Calculated properties

Within DFT (r2SCAN), a Pd substitutional on Ge (PdGe) in chalcopyrite MgGeP2 (1 out of 10) is found to have an a-axis length of 5.798 Å, a cell length c of 10.47 Å, a ⟨dNN⟩ (dopant site, 4-fold coordination) of 2.320 Å and a ΔV_atom/V_atom of -0.281 %. a (100)-oriented PtAu3In2 surface [C2/m, #12] (12.7 Å slab) was studied in DFT (PBEsol), where its electron work function equals 4.58 eV. a (11-20)-oriented CaPdCuZn surface [R3m, #160] (4.3 Å slab) was studied in hybrid DFT (HSE06), where its DOS near EF (about ±0.2 eV) equals 0.310 states/eV per atom. Within DD-RSH-CAM, a neutral vacant Sb site (VSb) (9-fold site) in K2NaInSb2 [Cmce, #64] (calculated in a cell of 24 atoms) (remark: doubtful) is found to have a calculated largest energy gap near the Fermi level of 0.589 eV and a calculated HOMO-LUMO energy gap ΔEHL of 0.589 eV. LaRh2O6 [P-31m, #162] was studied in DFT (r2SCAN), where its DOS near EF (about ±0.4 eV) equals 0.458 states/eV per atom, its spin polarization ratio near the Fermi energy equals -55.14 % and its largest atomic spin magnetic moment equals 0.814 μ_B. Within DFT-LDA, ordered InP0.25As0.25Sb0.5 [P3m1, #156] is found to have a calculated HOMO-LUMO energy gap ΔEHL of 0.000 eV. A neutral vacant Mo site (VMo) (site 1 of 2) in TaMo2ReSe8 [Pmm2, #25] (pure-element reservoirs, 24-atom supercell) was studied in MS-B86bl (remark: doubtful: it includes the strain energy of another functional's geometry), where its energy of formation equals 4.07 eV. A neutral Sc vacancy (next to 4 Au and 4 Pt) in Sc4PtAu3 [Pmmm] (32-atom cell, from the pure elements) was studied in DFT (r2SCAN), where its energy of formation equals 1.40 eV. Within DFT (r2SCAN), an In substitutional on Ge (InGe) in CaRh6Ge3Sb [P-6m2, #187] (1 out of 9) is found to have an a-axis length of 7.339 Å, a cell length c of 3.860 Å, a ⟨dNN⟩ (dopant site, 6-fold coordination) of 2.661 Å and a ΔV_atom/V_atom of 1.478 %. Within mTASK, In substituting for Zn in SrZnCl4 [C2/c] (1 in 4) is found to have a total spin magnetic moment of the cell of 1 μ_B and a largest atomic spin magnetic moment of 0.454 μ_B. A Tl substitutional on Si (TlSi) (site 1 of 2) in FeSi2 [Cmce, #64] (1 out of 16) was studied in hybrid DFT (HSE06), where its calculated largest energy gap near the Fermi level equals 0.991 eV and its calculated HOMO-LUMO energy gap ΔEHL equals 0.000 eV. Experimentally, undoped FeSi2 (orthorhombic β, Cmce) has a band gap of 0.85 eV (298 K, direct). MnCo2Pb [Fm-3m] was studied in r2SCAN+rVV10, where its V/N equals 13.8 Å³/atom. Within DFT (PBEsol), a neutral vacant Ni site (VNi) in Ni3AgIn2 [P-6m2, #187] (pure-element reservoirs, 36-atom supercell) is found to have an energy of formation of 1.03 eV. a (100)-oriented Ca2PF surface [Pmmn, #59] (9.6 Å slab) was studied in DFT (r2SCAN), where its average nearest-neighbor distance ⟨dNN⟩ equals 2.522 Å, its film thickness (nucleus to nucleus) equals 7.635 Å and its shortest nearest-neighbor distance equals 2.215 Å. A neutral vacant Zn site (VZn) (12-fold site) in YPd4Zn8 [C2/m, #12] (calculated in a cell of 26 atoms) was studied in DFT (PBEsol), where its DOS near EF (about ±0.4 eV) equals 0.454 states/eV per atom. Within DFT-LDA, CsCN5O2 [Cc, #9] (remark: doubtful: it includes the strain energy of another functional's geometry) is found to have a formation energy from the elements of -0.56 eV per atom. A neutral vacant Sb site (VSb) (4-fold site) in Ba2Pd4SnSb3 [P-4m2, #115] (calculated in a cell of 30 atoms) was studied in rev-vdW-DF2, where its DOS near EF (about ±0.4 eV) equals 0.563 states/eV per atom. Cs2TeCl4I2 [I4/mmm, #139] was studied in DFT (PBEsol), where its elastic constant C13 equals 9.04 GPa, its elastic constant C33 equals 12.21 GPa, its elastic constant C44 equals 5.77 GPa, its Poisson's ratio (Voigt–Reuss–Hill average) equals 0.303, its polycrystalline P-wave velocity equals 2.088 km/s and its polycrystalline shear wave velocity equals 1.110 km/s. Neutral In on the As site (InAs) in ordered In0.5Al0.5As0.5Sb0.5 [P3m1, #156] (pure-element reservoirs, 36-atom supercell) was studied in AM05 (remark: doubtful: it includes the strain energy of another functional's geometry), where its energy of formation equals 2.19 eV. Within hybrid DFT (HSE06), RbTl4AgO2S [P4/mmm, #123] (remark: doubtful: it includes the strain energy of another functional's geometry) is found to have a ΔH_mix relative to Rb5AgO2S (P4/mmm) and Tl5AgO2S (P4/mmm) of -1.620 meV atom⁻¹. Within DFT (r2SCAN), KTlAu2Te2 [P-3m1, #164] is found to have an a-axis length of 4.704 Å, a cell length c of 9.659 Å, a mass per unit volume of 8.007 g/cm³, an average nearest-neighbor distance ⟨dNN⟩ of 3.013 Å and a shortest nearest-neighbor distance of 2.717 Å. Within HSEsol, a (001)-oriented Hf2Sb surface [I4/mmm, #139] (14.2 Å slab) is found to have a calculated bandgap energy of 0.00 eV. Within DFT (r2SCAN), a (100)-oriented SrMgZn2F8 surface [Cmmm, #65] (10.1 Å slab) is found to have an E_surf of 0.69 J m⁻². AgGa2Al5 [C2/m, #12] was studied in HISS, where its DOS near EF (about ±0.4 eV) equals 0.283 states/eV per atom.